| crystal | symmetry | functional | result |
|---|---|---|---|
| Sn2P2Se6 | P21/c | r2SCAN+rVV10 | electron density of states mass 1.4 m_e; effective density of conduction states at 300 K 4.2e+19 per cm³; distance to the next conduction band 0.43 eV; hole mass 0.81 m_e; hole density of states mass 1.7 m_e; effective density of valence states at 300 K 5.7e+19 per cm³ |
| La3BiTe2 | P-3m1, #164 | r2SCAN+rVV10 | width of hyperbolic range 0.00 eV; mean interband ε2 from 800 to 2500 nm 3.4 |
| Cs5RbZnCoO5 | Cm, #8 | r2SCAN+U+rVV10 shifted to the HSE06 gap | calculated onset above band gap 0.45 eV; onset of direct absorption at 10 per μm 3.65 eV; direct absorption at 589 nm 0.00 per μm; efficiency of an ideal solar cell 0.5 μm thick by direct absorption 5.5 % |
| La2CoGe3 | P6/mmm, #191 | DFT (r2SCAN) | bulk modulus 83 GPa |